Computed values

formula & system & functional & remark & energy change on desorption of the gaseous product [eV] \\
\hline
α-cristobalite SiO$_2$(101) with an F coverage of 4.9 nm⁻² & etch step (*O)SiF3 + Cl(g) → *O• + SiClF3(g) (Cl• breaking the last Si-O back bond, from the Si side; once the site has reacted with 2 HF), 1.63 nm² supercell & HSE06-D3(BJ)//r2SCAN+rVV10 with a CCSD(T) cluster correction & not checked against measurements & 0.37 \\